SiO2(101) (α-cristobalite, 4.9 single silanols/nm²), band of the symmetric Si-C stretch of CH3 bonded to Si (mixed with the symmetric Si-O stretch of O bonded to two Si; one mode per cell) at the reacting site before the step O-SiMe3* + Al2Me6 → O-Al2Me5* + SiMe4 (earlier: SiMe3(NMe2) binds at O-H and loses NMe2 as HNMe2), 1.6 nm² surface cell
functional: GGA-PBEsol
remark: such values missed their lab check in r2SCAN+rVV10; less sure, as it couples to atoms that were held
harmonic wavenumber: 585 cm-1